Within DFT-PBEsol, Ca1 Co4 Si4 Zr1 (C2/m) is found to have a density of states within about 0.4 eV of the Fermi level of 0.566 states/eV per atom.
the Au3 In2 Sb1(010) surface (C2/m) (d_slab = 5.2 Å) was studied in MACE-MPA-0 (machine-learned potential), where its surface energy equals 0.3 J/m2.
Within PBE+D3(BJ), a 2D sheet of tetradymite-type Bi2SeTe2 (R-3m) (1-layer-thick film) is found to have a computed band gap of 0.9 eV. In the lab, bulk Bi2SeTe2 (R-3m) shows a band gap of 0.3 eV.
Within DFT (LDA), the (110) surface of rock-salt ZrN (Fm-3m) (6.4 Å film) is found to have a work function of 2.8 eV. Experiment gives ZrN (Fm-3m) a work function of 3.9 eV.
Within HSE06@PBE, a neutral Te vacancy (site 2 of 2) in Cd3SSeTe (P3m1) (36-atom cell) is found to have a computed widest gap near the Fermi level of 0.804 eV and a computed gap between filled and empty levels of 0.804 eV.
Within MACE-MPA-0 (machine-learned potential), Lu1 O7 Sc2 Ta1 (C222_1) is found to have a formation energy of -3.5 eV/atom.
Within DFT-r2SCAN, Al on the Zn site (Al_Zn) (site 5 of 5) in Mg2 O7 Zn5 (R3m) (1/15 substitution) is found to have a lattice constant a of 3.225 Å, a lattice constant c of 55.08 Å, a mean distance from the doped site to its 4 nearest neighbours of 1.800 Å and a change in volume per atom of 0.029 %.
the hcp Ni(0001) surface (P6_3/mmc) (d_slab = 16.1 Å) was studied in vdW-DF-C09, where its magnetic moment equals 0.6 μB/atom.